Calculated properties

RPBE gives an ordered alloy with tin at a site fraction x = 1/32 on the silicon sublattice of elemental silicon [Fd-3m] (electrically neutral I-43m cell of Si31Sn, shear loading along [11-2] on (111), fully relaxed apart from the imposed shear) (remark: not checked against measurements; earlier instabilities weren't tested) an ideal shear strength (first peak of the true stress) of 7.28 GPa, an engineering shear strain at the peak stress of 28 % and a change in the ideal shear strength from the pure host's of -6.7 %. HSE06 on r2SCAN geometries gives an ordered alloy with yttrium at a site fraction x = 1/6 on the aluminum sublattice of aluminium nitride [P6_3mc] (wurtzite-type, uncharged Al5YN6 cell in space group P31m, under pure shear stress along [-12-10] on (10-10), remaining stresses relaxed) (remark: not checked against measurements; earlier instabilities weren't tested) an ideal shear strength (estimated at r2SCAN's peak strain) of 15.1 GPa.